Calculated properties

Within rev-vdW-DF2, SiI2OH* dissociation to SiI2* + OH* on Mo5Si3(110)-Si (remark: not checked against measurements) is found to have an energy of reaction with all species adsorbed separately of -0.12 eV.

Within DFT (r2SCAN), an O atom (bonded to 1 Ga and 3 Zn; 2.83 Å from the defect) at an O vacancy holding one H (charge +1; as H on metal; the missing O was bonded to 1 Ga and 2 Zn; nearest metals Ga at 1.8 Å, Zn at 1.9 Å, Zn at 2.4 Å, Zn at 3.3 Å and Zn at 3.6 Å) in a-Ga-Zn-O (cation ratio Ga:Zn = 1:5) (remark: not checked against measurements; a learned potential made the glass; without the cell's charged background, about 0.2 eV higher per unit of positive charge; with the core hole its sign may differ) is found to have an initial-state ΔBE(O 1s) vs. the O mean in the defect-free film of 0.39 eV and a defect-induced initial-state shift in the O 1s binding energy of the same atom of 0.13 eV.

Within HSE06 on r2SCAN geometries, an O atom (bonded to 3 Ga; 3.14 Å from the defect) at an O vacancy holding two H (charge 0; as two H on metals; the missing O was bonded to 2 In and 2 Ga; nearest metals Ga at 2.2 Å, Ga at 2.2 Å, In at 2.3 Å, In at 2.8 Å and In at 3.4 Å) in a-In-Ga-O (cation ratio In:Ga = 1:1) (remark: such values missed their lab check; a learned potential made the glass) is found to have a ¹⁷O quadrupolar coupling constant C_Q of 4.00 MHz.

Within RPBE//rev-vdW-DF2, atomic O adsorbed on Ru(10-15) precovered with 11.8 O per nm² (1.35 nm² cell) (remark: the same calculation in rev-vdW-DF2 missed its lab check on clean surfaces; the layer rearranges into a higher form than its reference, and a lower one may exist; the search may have missed a lower arrangement of the layer) is found to have a formation energy with H2O(g) and H2(g) as reference states of 1.43 eV and a ΔE_ads relative to the clean surface (positive = weaker adsorption) of 1.90 eV.

the transition state in the aqueous cleavage of the Si-H bond of SiH(GeH3)2-H (a cluster model of SiGe) by HF with H3O⁺ (3 further explicit waters, etchant at 1 mol/L, its parts already together, direct path with no adduct; at this point: Si-F forms, Si-H breaks and 3 H transfers) was studied in ωB97M-V/SMD//B3LYP-D4, where its WBI of the Si–H bond to the leaving group equals 0.45, its IAO partial charge of the central Si equals 0.58 e, its IAO atomic charge on the departing H atom equals -0.26 e and its Wiberg bond order (WBO) of the forming silicon–fluorine bond equals 0.35.

Within hybrid DFT (HSE06), the Tc_Ge defect in diamond-cubic Ge (minimum-energy configuration at every charge state) is found to have an isotropic elastic dipole in charge state -1 with the Fermi level at the VBM (positive for lattice expansion) of -0.6 eV.

Within r2SCAN+rVV10, t-phase ZrO2 (P42/nmc) with 12.5% Tb (cation-site basis) and 3.12% compensating O vacancies (O-site basis) (unstressed, disorder represented by a single Zr28Tb4O62 quasirandom cell) is found to have a cell volume normalized per cation site of 34.03 Å3.

the loss of one Br atom from adsorbed Hf(NH)Br4 to the Hf/N-terminated HfN(100) surface, leaving Hf(NH)Br3* and Br* was studied in RPBE//rev-vdW-DF2, where its activation energy (Ea) relative to the adsorbed reactant state equals 0.37 eV.

The etch step CH2F2(g) → CH2F (on 1 P) + F (on 1 Ga) (CH2F2 breaking its C-F bond) on adsorbate-free GaP(110) (surface area of 1.25 nm² per cell) was studied in transition-state theory on RPBE//r2SCAN+rVV10 (remark: not checked against measurements), where its lg(r/s⁻¹) per free surface site at 25 °C, starting from the gas at a pressure of 1 Torr equals -18.9, its lg(r/s⁻¹) per free surface site at 250 °C, starting from the gas at a pressure of 1 Torr equals -10.1 and its lg(r/s⁻¹) per free surface site at 600 °C, starting from the gas at a pressure of 1 Torr equals -5.2.

Within r2SCAN on HSE06 geometries, Rh on Ga's site in beta-Ga2O3 [C2/m] (charge +2, spin 1, on the Ga site with 6 O at a mean 2.00 Å, about Cs symmetry, nucleus: Ga with 6 O at 1.91 to 2.10 Å, 3.12 Å from the atom with the most spin, mean of 2 alike) is found to have a ⁶⁹Ga quadrupolar coupling constant CQ of 15.3 MHz and a spin density integrated over the atom's Voronoi cell of -0.003 electrons.

Within PBEsol ΔSCF on r2SCAN geometries, Sn on Hf's site next to Sr on Hf's site in monoclinic HfO2 [P21/c] (charge -2, atom: Sn with 6 O at 1.95 to 2.15 Å, part of the defect) (remark: such values missed their lab check, which had only other elements) is found to have a Sn 3d XPS chemical shift vs. Sn on the Hf site (q = 0) of -0.49 eV.

the reaction AlH(CH3)2* → Al(CH3)2* + H* on Al/Ni-terminated NiAl(110) precovered with 22.4 Ni per nm² (0.94 nm² cell) was studied in harmonic transition-state theory on rev-vdW-DF2 (remark: this method missed its lab check on clean surfaces' barriers), where its log10 of the reaction probability per gas-surface collision at 300 °C equals 0.0.

Reacted SiCl2 (turned into CH3Cl2Si (with CH3 from the slab, on Si)) on α-cristobalite SiO2 (101) with a trimethylsiloxy grafting density of 2.4 nm⁻² and a surface OH density of 2.4 nm⁻² (coverage = 0.61/nm2) was studied in r2SCAN on r2SCAN+rVV10 geometries (remark: one of several forms of this termination; other products may be lower), where its ΔE_vac relative to the adsorbate-free surface equals 0.22 eV.

Within hybrid DFT (HSE06), the Pt_Hf defect in ordered Hf0.5Zr0.5O2 [Pc] (polar orthorhombic phase, Hf and Zr in alternate (001) planes, charge -3, spin 1/2, about C1 symmetry, nucleus: O with 1 Hf at 1.99 Å, 1 Zr at 2.07 Å and 1 Pt at 2.26 Å, 2.26 Å from the atom with the most spin) (remark: this charge is never the stable one) is found to have a Fermi contact hyperfine coupling a_iso of ¹⁷O of -94.8 MHz, a ¹⁷O dipolar hyperfine coupling T (A∥ = a_iso + 2T) of -21.1 MHz, a ¹⁷O CQ of -3.58 MHz, an electric field gradient asymmetry parameter of 0.42, a spin density integrated over the atom's Voronoi cell of 0.132 electrons and a spin-up minus spin-down s occupation in the atom's PAW sphere of 0.011 electrons.

Within DFT (r2SCAN), a nearest-neighbor B_Si–B_Si pair in 4H-SiC [P6_3mc] (4H polytype, charge -1, C1 symmetry, local vibrational mode: the 5th highest of 5, mostly of atoms other than the defect's B and B, in a phonon gap) (remark: its lab check passed, but had no case like this) is found to have a vibrational frequency in the harmonic approximation of 652 1/cm, a harmonic vibrational wavenumber after ¹¹B → ¹⁰B substitution at both B sites of the defect of 655 1/cm and a harmonic LVM frequency ω with ¹³C instead of ¹²C at one C neighbor 1.81 Å from the defect B atom of 646 1/cm.

SiH3N(CH3)2 on NiSi(111) with mixed Ni/Si termination and a Me-amd precoverage of 1.9 per nm² (1.54 nm² cell, Me-amd: N,N'-dimethylacetamidinate) was studied in r2SCAN+rVV10//rev-vdW-DF2 (remark: the same calculation in rev-vdW-DF2 missed its lab check on clean surfaces; the layer rearranges into a higher form than its reference, and a lower one may exist; an adsorbed state may be short-lived; it may split as it lands; the search may have missed a lower arrangement of the layer; the clean surface's cell may differ in width; it binds differently on the clean surface), where its ΔE_ads relative to the clean surface (positive = weaker adsorption) equals 0.23 eV.

Within binary-encounter-Bethe (BEB) theory on G0W0 levels//ωB97X-D3(BJ), gaseous SiMe2(NMe2) (name: (dimethylamido)dimethylsilicon) (remark: not checked against measurements) is found to have an electron energy at the ionization cross section maximum of 69 eV.

nitrogen adatom on a single layer of WSi2N4 in vacuum, with no substrate was studied in r2SCAN+rVV10, where its stable charge state at midgap Fermi level equals -1 e.

gaseous GaCl2(hfac) (name: dichloro(hexafluoroacetylacetonato)gallium) was studied in binary-encounter-Bethe (BEB) theory on G0W0 levels//ωB97X-D3(BJ) (remark: not checked against measurements), where its Maxwellian-averaged ionization rate coefficient at an electron temperature of 2 eV equals 2.4e-16 m³/s, its Maxwellian-averaged ionization rate coefficient at an electron temperature of 3 eV equals 2.5e-15 m³/s, its Maxwellian-averaged ionization rate coefficient at an electron temperature of 5 eV equals 2.1e-14 m³/s and its Maxwellian-averaged ionization rate coefficient at an electron temperature of 10 eV equals 1.3e-13 m³/s.

Zn-Si co-doped h-BN-like AlN (16.7% Zn, 16.7% Si of cation sites), constrained to be planar (-1% biaxial strain relative to the wurtzite phase's (0001) plane, one Al32Zn8Si8N48 SQS cell) was studied in HSE06 on r2SCAN+rVV10 geometries (remark: this method missed its lab check), where its computed energy band gap (counting any defect levels) equals 3.78 eV.

Within r2SCAN+rVV10, La-substituted, O-deficient nonpolar orthorhombic HfO2 (Pbcn), with La on 6.25% of the cation sites, compensating vacancies on 1.56% and uncompensated vacancies on 3.12% of the O sites (unstressed, disorder represented by a single Hf30La2O61 quasirandom cell) (remark: not checked against measurements; an electronic state is unsure) is found to have a computed energy band gap (counting any defect levels) of 0.56 eV.

One impact of a neutral 5 eV F atom on initially clean Si(100)-p(2×2) buckled-dimer surface with F at a coverage of 13.5 × 10¹⁴ cm⁻² (normal incidence, aimed 0.1 Å from the highest Si atom, on a line passing 1.30 Å from F 0.8 Å above the top and 1.50 Å from F 0.6 Å above the top, slab at 0 K, at the moment of greatest force on the projectile) was studied in DFT (r2SCAN) (remark: not checked against measurements; one trajectory, not a mean), where its relative potential energy (reference: substrate at rest, projectile far from the surface) equals 0.50 eV.

An O atom (bonded to 2 In and 2 Zn; 3.08 Å from the defect) at an O vacancy holding two H (charge +2; as one H on metal and a hydroxyl; the missing O was bonded to 3 In and 1 Zn; nearest metals In at 2.0 Å, Zn at 2.3 Å, In at 2.4 Å, In at 2.8 Å and Zn at 2.8 Å) in amorphous In-Ga-Zn oxide (In:Ga:Zn = 2:1:3) was studied in DFT (r2SCAN) (remark: not checked against measurements; a learned potential made the glass; without the cell's charged background, about 0.2 eV higher per unit of positive charge; with the core hole its sign may differ), where its initial-state ΔBE(O 1s) vs. the O mean in the defect-free film equals 0.37 eV and its defect-induced initial-state shift in the O 1s binding energy of the same atom equals 0.08 eV.

The removal of one surface atom as SiH4(g) on H/Si0.5Ge0.5(100)-p(2×2) (buckled dimers) at 4.9 H nm⁻², from the clean surface (surface area of 1.23 nm² per cell) was studied in r2SCAN+rVV10 (remark: not checked against measurements; an upper bound; one random arrangement of the alloy), where its minimum removal energy over the sites sampled, any ligands coming from the surface equals 4.32 eV.

Within HSE06 on r2SCAN geometries, an H atom (neighbours Zn at 1.75 Å (which has 5 O), Zn at 1.77 Å (4 O); nearest O at 2.44 and 2.54 Å) at an O vacancy with one H 2.0 Å away (charge 0; as H on metal; the missing O was bonded to 2 In and 2 Zn; the metals nearest to the vacant site are Zn at 1.9 Å, In at 2.0 Å, In at 2.2 Å, Zn at 3.0 Å and Zn at 3.3 Å) in a-In-Zn-O (cation ratio In:Zn = 1:2) (remark: a learned potential made the glass; it may ionize in a larger cell; this form is never the stable one in HSE06) is found to have a s-like net spin within the atom's PAW radius of 0.026 electrons.

An ordered monolayer of the carboxylic acid C19H38O2 (R-COOH → RCOO* + ½ H2, R = octadecyl) on pristine (0001) facet of Co (molecular coverage 3.81 nm⁻², 1 per periodic cell) was studied in BEEF-vdW on rev-vdW-DF2 geometries (remark: not checked against measurements), where its SAM formation energy per molecule vs the unfunctionalized surface and gas-phase precursor (negative if exothermic) equals -2.03 eV and its Φ_bare equals 5.13 eV.

V at the Σ11 (113)[1-10] symmetric tilt grain boundary in fcc Cu (one solute atom per 0.85 nm²) was studied in DFT (r2SCAN) (remark: only its sign was checked against measurements), where its solute-induced change in the work of separation per solute atom in the Rice-Wang model, lowest-energy site on either fracture surface (negative = embrittling) equals 0.01 eV and its areal change in separation energy caused by the solute, for the most favorable site on either fracture surface equals 0.00 J/m2.

a Ga dangling bond with three N back-bonds plus an added S atom near the interface between SiO2 and the polar faces of GaN (0.7 Å into the GaN from its (0001) gallium-face interface with SiO2 (interface 1)) was studied in DFT (r2SCAN) (remark: one site in one model; a lower structure may be missing; the passivant also bonds to other atoms; the same calculation in HSE06 missed its lab check), where its ε(+1/-1) − E_VBM, GaN equals 1.30 eV.

Within r2SCAN molecular dynamics, a primary knock-on selenium atom in WSe2 (2H phase, one run with a 46.9 eV PKA bonded to 3 W atoms, 150-atom cell at 0 K, r2SCAN+rVV10 lattice constants, PKA launched ~3° off [000-1] and 128° from the vector to a bonded neighbour, aimed 0.2 Å wide of the W atom 4.9 Å in front) is found to have a primary knock-on atom (PKA) kinetic energy Ek at a simulation time of 696.85 fs of 0.05 eV, a primary knock-on atom (PKA) kinetic energy Ek at a simulation time of 1039.26 fs of 0.04 eV and a primary knock-on atom (PKA) kinetic energy Ek at a simulation time of 1562.83 fs of 0.02 eV.

Within BEEF-vdW on rev-vdW-DF2 geometries, an ordered monolayer of the thiol C18H38S (R-SH → RS* + ½ H2, R = octadecyl) on pristine (110) facet of W (molecular coverage 4.04 nm⁻², 2 per periodic cell) (remark: this kind of calculation missed its lab check; such changes were mostly too negative) is found to have a coating-induced work function change of -2.08 eV.

Within r2SCAN on HSE06 geometries, Mg on Al's site next to interstitial Cu in alpha-Al2O3 [R-3c] (charge +1, spin 1/2, about C1 symmetry, nucleus: O with 3 Al at 1.87 to 2.08 Å, 1 Cu at 1.94 Å and 1 Mg at 2.08 Å, 1.94 Å from the atom with the most spin) (remark: in a test radical the isotropic part was over 25% off the all-electron value) is found to have a Fermi contact hyperfine coupling a_iso of ¹⁷O of -38.4 MHz and a ¹⁷O dipolar hyperfine coupling T (A∥ = a_iso + 2T) of -18.0 MHz.

an As dangling bond (backed by two Ga and one As) with added OH near the interface of Al2O3 on As-terminated GaAs(001) (bottom As-terminated (001) GaAs/Al2O3 interface #2, site 1.2 Å into GaAs) was studied in hybrid DFT (HSE06) (remark: one site in one model; the passivant also bonds to other atoms), where its total spin moment in charge state -1 equals 1 μ_B and its max. Hirshfeld spin per atom (As, q = -1) equals 0.29 μ_B.